Calculated properties

Crystal; Symmetry; Case; Method; Remark; Electron effective mass m* [m_e]
orthorhombic Ag3AsS4; Pmn2_1; biaxially strained by +2% in the (100) plane, cell otherwise fixed; PBEsol; doubtful: the gap is so narrow that the bands may be inverted; 0.07
In2Ga5PAs6; R3m; -; AK13; -; 0.08